Computed values

| crystal | space group | system | functional | remark | result |
|---|---|---|---|---|---|
| baddeleyite (ZrO₂) | - | Nᵢ, total magnetic moment 1 μB for q = +4 and 0 μB for q = +3, metastable configuration at q = +3 | HSE06 | one charge is never the lowest (negative U); such barriers missed their lab check, and real ones can be far lower | classical capture barrier from the configuration-coordinate curves (electron capture at charge +4) 1.30 eV |
| beta-Ga₂O₃ | C2/m | Co_Ga, gallium site having 6 oxygen neighbours, mean distance 2.00 Å, excess of spin-up over spin-down worth 0 μB at charge 0 and 1 μB at charge -1, charge -1 relaxed to a metastable form | r²SCAN | the spin is unsure; a lower electronic state was found; a real capture probably passes through an excited state; such barriers missed their lab check, and real ones can be far lower | classical capture barrier from the configuration-coordinate curves (electron capture at charge 0) 0.23 eV |
| monoclinic HfO2 | P21/c | S on O's site next to interstitial H, on the O site with 3 Hf neighbours at a mean 2.08 Å, net spin 0 μB at charge +3 and 1 μB at charge +2 | HISS | it has rearranged away from the named sites; a lower electronic state was found; one charge is never the lowest (negative U); the host also self-traps holes; such barriers missed their lab check, and real ones can be far lower | classical capture barrier from the configuration-coordinate curves (hole capture at charge +2) 0.00 eV; Marcus capture barrier (hole capture at charge +2) 0.01 eV |
| tetragonal TiSrO₃ | - | Zn_Ti, spin magnetic moments of 0 and 1 μB in charge states 0 and -1, respectively | DD-r2SCAN | one charge is never the lowest (negative U); one vibration describes it poorly; depends on the cell's size; may include a distortion of the host itself; from an extrapolated curve; such barriers missed their lab check, and real ones can be far lower | classical capture barrier from the configuration-coordinate curves (electron capture at charge 0) 0.21 eV; Marcus capture barrier (electron capture at charge 0) 0.06 eV; Marcus capture barrier (hole capture at charge -1) 0.39 eV |
| 4H-SiC | P63mc | Sc on Si's site next to a vacancy of Si, on the hexagonal site of Si and the quasi-cubic site of Si, net spin 2 μB at charge -1 and 3 μB at charge -2, in a metastable form at charge -1 | r²SCAN | the same atoms are lower as another defect; may be a broken-symmetry spin state; the spin is unsure; the pair isn't bound at some charges; such barriers missed their lab check, and real ones can be far lower | classical capture barrier from the configuration-coordinate curves (electron capture at charge -1) 1.26 eV; Marcus capture barrier (electron capture at charge -1) 1.34 eV; classical capture barrier from the configuration-coordinate curves (hole capture at charge -2) 1.53 eV; Marcus capture barrier (hole capture at charge -2) 1.24 eV |
| ZrHfO₄ | Pc | Rh_Hf, spin magnetic moments of 2 and 1 μB in charge states +1 and 0, respectively | r²SCAN | the host also self-traps holes; such barriers missed their lab check, and real ones can be far lower | classical capture barrier from the configuration-coordinate curves (hole capture at charge 0) 0.00 eV; Marcus capture barrier (hole capture at charge 0) 0.01 eV |
| GaAs | - | Sb_Ga, spin magnetic moments of 0 and 1 μB in charge states +2 and +1, respectively | HSE06 | from an extrapolated curve; such barriers missed their lab check, and real ones can be far lower | classical capture barrier from the configuration-coordinate curves (electron capture at charge +2) 0.26 eV |
| Ge | - | (C_Ge + N_Ge) complex, spin magnetic moments of 1 and 0 μB in charge states 0 and -1, respectively | HISS | such barriers missed their lab check, and real ones can be far lower | classical capture barrier from the configuration-coordinate curves (electron capture at charge 0) 0.16 eV; Marcus capture barrier (electron capture at charge 0) 0.14 eV; Marcus capture barrier (hole capture at charge -1) 0.27 eV |
| wurtzite GaN | P63mc | Li on Ga's site next to S on N's site, net spin 1 μB at charge 0 and 0 μB at charge -1 | DD-r2SCAN | the carrier changes its orbital on the way; such barriers missed their lab check, and real ones can be far lower | classical capture barrier from the configuration-coordinate curves (electron capture at charge 0) 1.06 eV; Marcus capture barrier (electron capture at charge 0) 1.31 eV; Marcus capture barrier (hole capture at charge -1) 0.05 eV |
| AlN | - | (B_Al + Hᵢ) complex, total magnetic moment 1 μB for q = 0 and 0 μB for q = -1, metastable configuration at q = -1 | r²SCAN | one charge is never the lowest (negative U); such barriers missed their lab check, and real ones can be far lower | classical capture barrier from the configuration-coordinate curves (electron capture at charge 0) 0.09 eV; Marcus capture barrier (electron capture at charge 0) 0.09 eV; Marcus capture barrier (hole capture at charge -1) 2.09 eV |
| alpha-Al2O3 | R-3c | interstitial Ni, net spin 1 μB at charge +1 and 0 μB at charge 0 | r²SCAN | one vibration describes it poorly; such barriers missed their lab check, and real ones can be far lower | classical capture barrier from the configuration-coordinate curves (electron capture at charge +1) 0.00 eV; Marcus capture barrier (electron capture at charge +1) 0.00 eV; Marcus capture barrier (hole capture at charge 0) 0.93 eV |